DFT results

At the DFT (r2SCAN) level, CdLiNaI4 (No. 10) shows an avg. distance from Na to its 6 NNs of 3.196 Å and an avg. distance from Li to its 6 NNs of 3.025 Å. According to DFT (r2SCAN), NaFeS2 (C2/m) (remark: not the ground state; doubtful) has an avg. distance from Na to its 6 NNs of 2.975 Å.